At the transition-state theory on HSE06-D3(BJ)//r²SCAN+rVV10 level, MoO2Cl2 adsorbed on a full inhibitor layer of tris(dimethylamino)(methyl)silane (bound by SiMe(NMe2)3 + H* → SiC5H15N2* + C2H7N; 1.4 per nm²) on amorphous SiO₂ with 4.1 OH/nm² (1.45 nm² cell, gas at 10 Pa) (remark: not checked against measurements; one patch of a glass that a learned potential made; the slab has a lower form; with estimated vibrations) shows a log10 θeq of the intact molecule at 400 °C, neglecting reactions of -9.0.
At the HSE06 level, interstitial H adjacent to a C atom occupying an O lattice site in monoclinic HfO₂ (charge 0, spin 1/2, on the O site with 3 Hf at a mean 2.08 Å, about C1 symmetry, nucleus: O with 3 Hf at 2.05 to 2.13 Å, 2.86 Å from the atom with the most spin) (remark: this charge is never the stable one) shows a ¹⁷O A-tensor eigenvalue of smallest magnitude of -6.93 MHz, an intermediate-magnitude principal value of the ¹⁷O hyperfine tensor of -7.09 MHz, a ¹⁷O principal hyperfine coupling constant (largest in magnitude) of -22.0 MHz and a core-polarisation term of the isotropic ¹⁷O HFCC of 3.92 MHz.
At the ωB97X-D3(BJ) level, the transition state of the gas-phase silylation Ir(EtCp)(cod) + SiH4 → Ir(SiH3)(cod) + EtCpH (singlet path, step 2 of 2; EtCpH: 1-ethylcyclopentadiene, cod: 1,5-cyclooctadiene) shows an Ir–C distance (bond broken in the reaction) of 2.09 Å, a Mayer bond order (MBO) of the Ir–C bond cleaved during the reaction of 1.62, a H–Si distance (bond broken in the reaction) of 2.61 Å, a Mayer bond order (MBO) of the H–Si bond cleaved during the reaction of 0.10, a r_Ir–Si (bond formed during the reaction) of 2.40 Å and a MBO of the Ir–Si bond that forms in the reaction of 0.83.
According to r²SCAN+rVV10, La-doped tetragonal (P42/nmc) ZrO₂ with La on 12.5% of cation sites and compensating vacancies on 3.12% of O sites (stress-free, one quasi-random Zr28La4O62 cell) (remark: this method missed its lab check) has a mean static k value at fixed strain of 40.7, a smallest principal value of εr^S (static) of 25.1, a middle principal static relative permittivity at fixed strain of 38.7 and a highest principal static k value at fixed strain of 58.3.